DFT results

Compound & Space group & Case & Functional & Remark & Result \\
\hline
LaPt$_5$ & P6/mmm, No. 191 & La–Pt antisite pair, charge: 0 & r2SCAN & - & formation energy of a pair of neighbouring anti-site defects 5.40 eV \\
KSm(SO$_4$)$_2$·H$_2$O (110) & P2$_1$/c, No. 14 & O-terminated, with KO and KH beneath, from the bulk band edges & r2SCAN & 4f levels left out & ionization potential (IP) 7.40 eV \\
AlPd$_2$Sr$_2$ (010) & Fdd2, No. 43 & terminated by half a layer of Al, with Sr beneath & r2SCAN & - & vertical relaxation of surface aluminum (negative towards the centre of the slab) -0.38 Å \\
La$_3$NiSi$_3$ (001) & Imm2, No. 44 & La-terminated, with Si and Si beneath & r2SCAN & - & work function 2.21 eV \\
Pb$_x$Ni$_{1-x}$S (x = 0.938) & Fm-3m, No. 225 & random mixed crystal & r2SCAN+rVV10 & - & E$_{mix}$ 35.4 meV per atom; enthalpic interaction parameter 1.208 eV per shared site; net spin moment m$_s$ 0.00 μB per atom; D$_{calc}$ 7.41 g cm⁻³; deviation from Vegard's law, (V − V$_{Vegard}$)/V$_{Vegard}$ 1.9 % \\
Mn$_2$O$_8$Sn$_3$ (100) & C2/m, No. 12 & Mn-terminated, with 2 O beneath & r2SCAN+U & - & calculated surface band gap 1.19 eV \\
AsCdNa & Pnma, No. 62 & $\mathrm{C_{As}}$, in the growth that favours it most & r2SCAN with HSE06 band edges & - & E$_{form}$ (E$_F$ at midgap) 3.66 eV \\
calcite CCaO$_3$ (10-11) & R-3c, No. 167 & terminated by half a layer of CaO$_2$, with CO beneath, from the bulk band edges & r2SCAN & - & EA 0.61 eV \\
Ba2ZnSbP & P21/m & (100) surface, ending in P over Ba, from the bulk band edges & HSE06 & - & ionization potential (IP) 3.21 eV \\
Ru$_2$Si & Pnma, No. 62 & dilute $\mathrm{B_{Si}}$ & r2SCAN & with a chemical potential of -1.32 eV for the replaced atom & solution energy relative to the elemental solute 0.49 eV \\
Fe$_4$SnTi (110) & F-43m, No. 216 & terminated by half a layer of Fe, with TiFe$_2$Sn beneath & r2SCAN & - & work function 3.91 eV \\
6H-SZn & P6$_3$mc, No. 186 & $\mathrm{S_{Zn}}$, site 2a at 0 0 0 & r2SCAN with HSE06 band edges & - & zero-phonon line for hole capture in charge state -1 1.96 eV; relaxation energy for hole capture in charge state -1 1.00 eV; mean phonon energy ħω for hole capture at q = -1 20 meV; lower-bound Huang-Rhys factor for capture of a hole by the defect with charge -1 50.3; classical activation energy for non-radiative capture of a hole by the defect with charge -1 0.23 eV; PL peak position for radiative hole capture by the -1 charge state 0.96 eV \\
Fe1.5Ti0.5O3 & R-3c & random alloy & HSE06 & - & calculated VBM–CBM gap 1.44 eV \\
olivine-type Mg$_2$S$_4$Si (121) & - & S-terminated, with 2 S beneath, from the bulk band edges & r2SCAN & - & EA 3.39 eV \\
RbS$_3$ & P2$_1$/c, No. 14 & - & r2SCAN+rVV10 & - & volume per atom 28.8 Å³/atom \\
double perovskite O$_6$SbSr$_2$Y & - & $\mathrm{Vac_{Sb}}$ & r2SCAN with HSE06 band edges & further charges may be stable & unpaired-electron count n$_{unp}$ at a net charge of +3 0.00; unpaired-electron count n$_{unp}$ at a net charge of +2 1; unpaired-electron count n$_{unp}$ at a net charge of +1 0.00; unpaired-electron count n$_{unp}$ at a net charge of -1 0.00; unpaired-electron count n$_{unp}$ at a net charge of -4 1; unpaired-electron count n$_{unp}$ at a net charge of -5 0.00 \\
Tb3Tl5 & Cmcm & (110) surface, ending in Tl over Tb & r2SCAN & - & mean in-plane tensile surface stress 1.1 N/m \\
α-quartz O$_2$Si & - & $\mathrm{Ga_{Si}}$–$\mathrm{Zr_{Si}}$ pair & HSE06 & - & pair binding energy (E$_F$ = E$_v$ + E$_g$/2, energy released on pairing) -0.13 eV; pair binding energy (n-type limit, E$_F$ = E$_c$, energy released on pairing) -0.41 eV; pair binding energy (neutral defects, energy released on pairing) 0.14 eV \\
AlH$_4$Th$_2$ (110) & I4/mcm, No. 140 & terminated by 2 H, with Th beneath & r2SCAN & - & work function 2.88 eV \\
GeI$_2$La$_2$ & R-3m, No. 166 & La-site vanadium, in the growth that favours it most & r2SCAN+rVV10 with HSE06 band edges & further charges may be stable & E$_{form}$ (E$_F$ at midgap) 2.35 eV \\
AlFeIrTi & F-43m, No. 216 & $\mathrm{Si_{Al}}$, in the growth that favours it most & r2SCAN with HSE06 band edges & - & charge-state +1 formation energy (E$_F$ at the VB maximum) -0.27 eV; charge-state 0 formation energy (E$_F$ at the VB maximum) 1.34 eV \\
SnV$_3$ (111) & Pm-3n, No. 223 & Sn-terminated, with 3 V beneath & r2SCAN & - & work function 4.24 eV \\
LaO$_6$Y$_3$ (20-1) & C2, No. 5 & YO$_3$-terminated, with 2 La beneath, from the bulk band edges & HSE06 & - & ionization potential (IP) 5.26 eV \\
BCo$_4$Tb (10-11) & P6/mmm, No. 191 & Co-terminated, with Co and 2 Co beneath & r2SCAN & - & work function 4.58 eV \\